{"compound": "3C-silicon carbide", "system": "point defect Zn_Si, 3C polytype, charge +1, spin 3/2, about Td symmetry, nucleus: Si with 4 C at 1.88 to 1.89 Å, 3.46 Å from the atom with the most spin, mean of 12 alike", "method": "r2SCAN on HSE06 geometries", "net spin on the atom (in its Voronoi cell) [electrons]": -0.001}
{"compound": "diamond cubic silicon", "space_group": "Fd-3m, No. 227", "system": "Zn_Si-Co_i associate, charge -1, spin 1, about C3v symmetry, nucleus: Si with 4 Si at 2.34 to 2.37 Å, 4.44 Å from the atom with the most spin, mean of 6 alike", "method": "r2SCAN on HSE06 geometries", "net spin on the atom (in its Voronoi cell) [electrons]": 0.011}
{"compound": "beta-Si3N4", "space_group": "P63/m", "system": "Hf on Si's site next to a vacancy of N, charge -2, spin 1/2, on the N site with 3 Si at a mean 1.74 Å, about Cs symmetry, nucleus: Si with 4 N at 1.68 to 1.75 Å, 3.03 Å from the atom with the most spin, mean of 2 alike", "method": "r2SCAN on HSE06 geometries", "net spin on the atom (in its Voronoi cell) [electrons]": 0.002}
{"compound": "hafnia", "space_group": "Pca2_1, No. 29", "system": "Ti_Hf-Zr_Hf associate, charge -1, spin 1/2, about C1 symmetry, nucleus: Zr with 7 O at 2.04 to 2.30 Å, part of the defect, 3.73 Å from the atom with the most spin", "method": "DD-PBE0 on HSE06 geometries", "remark": "the electron may be partly the host's own", "net spin on the atom (in its Voronoi cell) [electrons]": 0.005}